First-principles data

Q: What does HSE give for Zr3TiNi4Ge4 (space group P-43m, no. 215)?
A: The bulk elastic modulus is 154 GPa.

Task: estimate the PET-OMat-S (machine-learned potential) result for FeSeS (space group P21/c, no. 14).
Answer: bulk elastic modulus 134 GPa

Q: What does SevenNet-l3i5 (machine-learned potential) give for Ni2AlSiGe2 (space group P1, no. 1)?
A: The bulk elastic modulus is 132 GPa.

Q: What does rev-vdW-DF2 give for CdPbS2 (space group C2/m, no. 12)?
A: The bulk elastic modulus is 60 GPa.

Task: estimate the GGA-PBEsol result for La6NiSn2 (space group Fm-3m, no. 225).
Answer: bulk elastic modulus 44 GPa

Task: estimate the SevenNet-0 (machine-learned potential) result for Ir2Cu3Al3 (space group P3m1, no. 156).
Answer: bulk elastic modulus 115 GPa

Task: estimate the PET-MAD-S 1.6 (machine-learned potential) result for Ba6Zn6Ge3SnSi2 (space group P-62m, no. 189).
Answer: bulk elastic modulus 46 GPa

Q: What does GGA-PBEsol give for CuI2Br (space group P21/m)?
A: The bulk elastic modulus is 17 GPa.

Task: estimate the Stillinger-Weber (force field) result for Cd4Se2STe (space group Cm, no. 8).
Answer: bulk elastic modulus 52 GPa

Task: estimate the SevenNet-l3i5 (machine-learned potential) result for Co7Ga3 (space group C2/m, no. 12).
Answer: bulk elastic modulus 183 GPa

Q: What does MACE-MPA-0 (machine-learned potential) give for SnPt3Te8 (space group P-3m1, no. 164)?
A: The bulk elastic modulus is 53 GPa.

Task: estimate the SevenNet-l3i5 (machine-learned potential) result for Au3Ag2In (space group P-6m2).
Answer: bulk elastic modulus 93 GPa